| crystal | case | functional | remark | result |
|---|---|---|---|---|
| free-standing rs-MgO(100) (bulk space group Fm-3m, thickness of 7 cation layers) | 3x3 cell, bare film, Be-doped at 1 Mg sites, cell area 79 Å², dopants at the surface cation sites | PBEsol on r²SCAN+rVV10 geometries | not checked against measurements | solution energy (taking up wurtzite BeO and giving off rock-salt MgO) 1.487 eV per Be; change on doping in the vacuum-level step (face near the dopants minus far face) 0.26 eV |
| free-standing HfO2 slab (parent phase: monoclinic P21/c, orientation: (001), cation layers: 6) | 2×1 cell with bare faces: 1 Be substituted for Hf, 1 V_O, 53 Å² cell, dopant layer = 2nd cation layer from the surface | one-shot HSE06 on r²SCAN+rVV10 orbitals and geometries | not checked against measurements | solution energy (taking up wurtzite BeO and giving off monoclinic HfO2) 1.709 eV per Be |